DFT results

Formula; Space group; Method; Remark; Theoretical band gap [eV]; lab value
Y4Cr2NbSbO14; C2; r2SCAN+U; -; 2.24; -
CuTa3O8; P-62m; hybrid DFT (HSE06); -; 2.49; -
AuHg2; I4/mcm; DFT (r2SCAN); -; 0.00; -
AgScTe2; P63mc; hybrid DFT (HSE06); -; 1.13; -
NbO2I; Ama2; G0W0 with spin-orbit coupling; -; 2.15; -
Ho6IrO12; R-3; hybrid DFT (HSE06); 4f levels left out; 2.02; -
ZnInSbTe; Pca21; DFT (r2SCAN); -; 0.82; -
zinc orthophosphate; C2; hybrid DFT (HSE06); -; 5.03; -
KZnGa3P4; R3m; DFT (r2SCAN); -; 0.70; -
TaIrB2; P-6m2; DFT (PBEsol); -; 0.00; -
PbGe2Te3; P3m1; hybrid DFT (HSE06); -; 0.99; -
beta′-MoO3; P21/c; hybrid DFT (HSE06); -; 2.75; MoO3 (α): band gap 3.0 eV (approximate, reported values vary from 2.7 to 3.2 eV)
Pb2SnO6; Pnnm; hybrid DFT (HSE06); -; 1.00; -
BiRhTe; P213; hybrid DFT (HSE06); -; 0.37; -
Cu5Be2Si2BS10; I-4; hybrid DFT (HSE06); -; 2.89; -
Li2MgCrRe2B6P12; Cm; hybrid DFT (HSE06); -; 1.27; -
CeCmO4; P4/nmm; hybrid DFT (HSE06); -; 0.00; -
Na2CaTa2Nb2O8; P2/m; hybrid DFT (HSE06); -; 2.13; -
vanadium dioxyfluoride; C2/m; r2SCAN+U+rVV10; -; 3.01; -
LuCuO2; R-3m; DD-r2SCANH with spin-orbit coupling; -; 4.50; -
Rb2CdGeTe4; I-42m; hybrid DFT (HSE06); -; 1.51; -
Bi5Ga4O11; Pmc21; r2SCAN+rVV10; -; 0.00; -
TiTaIrPtGe2; R3m; hybrid DFT (HSE06); -; 1.71; -
K2BaSnSeS3; Cc; DFT (r2SCAN); -; 2.64; -
Cs2Si2O3Se2; P-43m; hybrid DFT (HSE06); -; 4.32; -
InAl3Sb4; P-43m; hybrid DFT (HSE06); -; 1.51; -
Tl2SiF6; P63mc; hybrid DFT (HSE06); -; 6.01; -
ZnGa2GeAs4; I-42m; hybrid DFT (HSE06); -; 1.17; -
ZnIn4Se5; P-3m1; hybrid DFT (HSE06); -; 1.39; -
Ni2CuZn2Al10; Amm2; DFT (PBEsol); -; 0.00; -
TaReSi4; F222; hybrid DFT (HSE06); -; 0.00; -
Na2B4O7; I41cd; hybrid DFT (HSE06); -; 7.58; -